Q: What does PBE give for MoN$_{2}$W [Pmm2] (+3% biaxial strain in the (001) plane)?
A: The lattice constant a is 2.955 Å, the b-axis lattice constant is 2.964 Å, the lattice parameter c is 4.885 Å, the theoretical density is 11.95 g/cc, the mean nearest-neighbour distance is 2.204 Å and the shortest center-to-vertex distance in the N coordination polyhedron is 2.165 Å.